In experiments on WS2 (3R, R3m), the electronic permittivity is 19 (in the basal plane, 298 K, derived from reflectance at 0.83 um). According to DFT (r2SCAN), tungstenite (tungsten(IV) sulfide) (space group #194) has an electronic permittivity by r2SCAN of 10.65.
At the DFT (r2SCAN) level, BaKPS4 (space group #62) shows an electronic permittivity by r2SCAN of 3.83.
At the DFT (r2SCAN) level, BiLaCaSrO6 (space group #7) shows an electronic permittivity by r2SCAN of 4.16.
At the DFT (r2SCAN) level, BeGeAsP (space group #9) shows an electronic permittivity by r2SCAN of 10.37.
According to DFT (r2SCAN), InZn2AgTe4 (space group #121) has an electronic permittivity by r2SCAN of 8.71.
According to DFT (r2SCAN), BiLiSi2O6 (space group #15) has an electronic permittivity by r2SCAN of 3.43.
According to DFT (r2SCAN), SnHfO4 (space group #13) has an electronic permittivity by r2SCAN of 4.23.
At the DFT (r2SCAN) level, silver metaniobate (space group #12) shows an electronic permittivity by r2SCAN of 4.99.
According to DFT (r2SCAN), Zn2Cd2Te3Se (space group #5) has an electronic permittivity by r2SCAN of 7.46.
According to DFT (r2SCAN), Y3AlSe6 (space group Cmc21) has an electronic permittivity by r2SCAN of 6.57.
According to DFT (r2SCAN), CdSrO2 (space group #62) has an electronic permittivity by r2SCAN of 4.49.
According to DFT (r2SCAN), BiAlB2O6 (space group #148) has an electronic permittivity by r2SCAN of 3.92.
According to DFT (r2SCAN), pyrochlore bismuth platinate has an electronic permittivity by r2SCAN of 8.46.
At the DFT (r2SCAN) level, SnBaO2 (space group #14) shows an electronic permittivity by r2SCAN of 5.07.
At the DFT (r2SCAN) level, Cd2SrAs2 (space group #164) shows an electronic permittivity by r2SCAN of 11.26.
According to DFT (r2SCAN), W2Sr3O9 (space group #15) has an electronic permittivity by r2SCAN of 4.23.